{"formula": "CaAgGa4", "sg": "C2/m", "case": "(110) surface, 10.2 Å film", "xc": "DFT-PBEsol", "DOS within ~0.2 eV of EF [states/eV per atom]": 0.408}
{"formula": "RuCoNi2", "sg": "R-3m", "case": "(11-20) surface, 7.6 Å film", "xc": "DFT-r2SCAN", "DOS within ~0.2 eV of EF [states/eV per atom]": 1.204, "electron spin polarization in an energy window around EF [%]": -30.58, "highest spin magnetic moment among all atomic sites [μ_B]": 2.073}
{"formula": "monoclinic FeTa2S6", "sg": "C2/m", "xc": "DFT-r2SCAN", "DOS within ~0.2 eV of EF [states/eV per atom]": 0.162, "electron spin polarization in an energy window around EF [%]": -18.56, "highest spin magnetic moment among all atomic sites [μ_B]": 2.476}
{"formula": "hexagonal ScAl2", "sg": "P6/mmm", "xc": "DFT-PBEsol", "DOS within ~0.2 eV of EF [states/eV per atom]": 0.382, "mean magnitude of the group velocity on the Fermi surface [10⁵ m/s]": 5.441}
{"formula": "tetragonal TaNbWMo(110) surface", "sg": "P4mm", "case": "6.8 Å film", "xc": "DFT (LDA)", "DOS within ~0.2 eV of EF [states/eV per atom]": 1.087}
{"formula": "tetragonal CrRu5Al4(101) surface", "sg": "P4/mmm", "case": "11.6 Å film", "xc": "AM05", "DOS within ~0.2 eV of EF [states/eV per atom]": 0.823, "electron spin polarization in an energy window around EF [%]": 22.89, "highest spin magnetic moment among all atomic sites [μ_B]": 1.634}
{"formula": "trigonal SrLaIr2Ga2(11-20) surface", "sg": "P-3m1", "case": "4.3 Å film", "xc": "DFT-r2SCAN", "remark": "doubtful", "DOS within ~0.2 eV of EF [states/eV per atom]": 0.560}
{"formula": "monoclinic WIr3Co2(110) surface", "sg": "C2/m", "case": "5.1 Å film", "xc": "DFT-r2SCAN", "DOS within ~0.2 eV of EF [states/eV per atom]": 0.974, "electron spin polarization in an energy window around EF [%]": -17.88, "highest spin magnetic moment among all atomic sites [μ_B]": 2.126}
{"formula": "ZrPd5In4", "sg": "P4/mmm", "case": "(101) surface, 13.0 Å film", "xc": "DFT-r2SCAN", "DOS within ~0.2 eV of EF [states/eV per atom]": 0.454}
{"formula": "tetragonal CsK2OsO4", "sg": "I-4m2", "xc": "r2SCAN+rVV10", "DOS within ~0.2 eV of EF [states/eV per atom]": 0.670, "electron spin polarization in an energy window around EF [%]": 100, "highest spin magnetic moment among all atomic sites [μ_B]": 0.467}
{"formula": "tetragonal ThAu2Si2", "sg": "I4/mmm", "xc": "r2SCAN+SOC", "DOS within ~0.2 eV of EF [states/eV per atom]": 0.283}
{"formula": "Zn3In", "case": "(001)-cut slab, about 8 Å thick", "xc": "DFT (LDA)", "DOS within ~0.2 eV of EF [states/eV per atom]": 0.330}
{"formula": "tetragonal LaPtPdGa2(100) surface", "sg": "P4/nmm", "case": "4.3 Å film", "xc": "r2SCAN+SOC", "remark": "doubtful", "DOS within ~0.2 eV of EF [states/eV per atom]": 0.520}
{"formula": "Ta4Rh", "case": "(110)-cut slab, about 10 Å thick ({310} on the underlying cubic axes)", "xc": "TASK", "DOS within ~0.2 eV of EF [states/eV per atom]": 1.011}
{"formula": "rhombohedral V2Mo3(10-11) surface", "sg": "R-3m", "case": "3.6 Å film", "xc": "DFT-PBEsol", "DOS within ~0.2 eV of EF [states/eV per atom]": 1.583}
{"formula": "hexagonal BaZn(10-10) surface", "sg": "P63/mmc", "case": "12.0 Å film", "xc": "DFT-HSE06", "DOS within ~0.2 eV of EF [states/eV per atom]": 0.674}
{"formula": "La3Ni3Ge2", "case": "(001)-cut slab, about 8 Å thick (on the ordered crystal's own axes)", "xc": "DFT-HSE06", "DOS within ~0.2 eV of EF [states/eV per atom]": 0.591}
{"formula": "Fe2Co5Si", "sg": "Pbam", "case": "(100) surface, 12.0 Å film", "xc": "DFT-PBEsol", "DOS within ~0.2 eV of EF [states/eV per atom]": 0.787, "electron spin polarization in an energy window around EF [%]": -27.82, "highest spin magnetic moment among all atomic sites [μ_B]": 2.944}
{"formula": "TaMn", "case": "(110)-cut slab, about 13 Å thick", "xc": "DFT-PBEsol", "DOS within ~0.2 eV of EF [states/eV per atom]": 0.850}
{"formula": "trigonal Pt3Cu2(10-10) surface", "sg": "P-3m1", "case": "4.7 Å film", "xc": "DFT-r2SCAN", "DOS within ~0.2 eV of EF [states/eV per atom]": 0.952}
{"formula": "monoclinic Y2Cr2C3", "sg": "C2/m", "xc": "DFT-HSE06", "DOS within ~0.2 eV of EF [states/eV per atom]": 0.431}
{"formula": "trigonal Nb10Ge7(10-11) surface", "sg": "P-31m", "case": "8.4 Å film", "xc": "DFT-r2SCAN", "DOS within ~0.2 eV of EF [states/eV per atom]": 0.501}
{"formula": "orthorhombic La2PdCu(010) surface", "sg": "Amm2", "case": "5.9 Å film", "xc": "DFT-r2SCAN", "DOS within ~0.2 eV of EF [states/eV per atom]": 0.895}
{"formula": "orthorhombic WSi2C3", "sg": "Imm2", "xc": "vdW-DF-cx", "DOS within ~0.2 eV of EF [states/eV per atom]": 0.450}
{"formula": "orthorhombic BaZn2Al5(100) surface", "sg": "Immm", "case": "10.6 Å film", "xc": "vdW-DF2", "DOS within ~0.2 eV of EF [states/eV per atom]": 0.363}
{"formula": "tetragonal SrIr2In2", "sg": "P4/nmm", "xc": "DFT-r2SCAN", "DOS within ~0.2 eV of EF [states/eV per atom]": 0.390}
{"formula": "monoclinic RuNi4Al5(110) surface", "sg": "C2/m", "case": "7.7 Å film", "xc": "WC", "DOS within ~0.2 eV of EF [states/eV per atom]": 0.499}
{"formula": "tetragonal LaPdGe2Si(100) surface", "sg": "I4mm", "case": "4.4 Å film", "xc": "DFT-PBEsol", "remark": "doubtful", "DOS within ~0.2 eV of EF [states/eV per atom]": 0.506}
{"formula": "monoclinic PdNb2Te6", "sg": "C2/m", "case": "two-dimensional structure, 2 layers", "xc": "rVV10", "DOS within ~0.2 eV of EF [states/eV per atom]": 0.314}
{"formula": "Heusler ScNi2Ga(110) surface", "case": "8.4 Å film", "xc": "DFT-r2SCAN", "DOS within ~0.2 eV of EF [states/eV per atom]": 0.640}
{"formula": "tetragonal Sc2Pt2In(101) surface", "sg": "P4/mbm", "case": "12.1 Å film", "xc": "DFT-HSE06", "remark": "doubtful", "DOS within ~0.2 eV of EF [states/eV per atom]": 0.470}
{"formula": "cubic RhNiCuZn(110) surface", "sg": "F-43m", "case": "8.2 Å film", "xc": "vdW-DF-cx", "DOS within ~0.2 eV of EF [states/eV per atom]": 1.431}